First-principles data

## AlF adsorbed on IrAl(110) exposing both Al and Ir atoms
rev-vdW-DF2 results
shortest bond from adsorbate Al to surface Ir: 2.45 Å
shortest bond from adsorbate Al to surface Al: 2.89 Å
Al-F bond length within the adsorbate: 1.66 Å